Crystal; Space group; System; Theory; Remark; Result
Al3As2Bi2In; No. 156; -; revTPSS; doubtful: it includes the strain energy of another functional's geometry; enthalpy of formation -0.01 eV/atom
GaInTi4; No. 12; -; BLYP; doubtful: it includes the strain energy of another functional's geometry; enthalpy of formation -0.14 eV/atom
C22H14N2; No. 14; at 2 GPa; r²SCAN0; -; calculated band gap Eg 3.54 eV
BaNaAlF6; P312; at 1.5 GPa; DSH; -; calculated band gap Eg 13.07 eV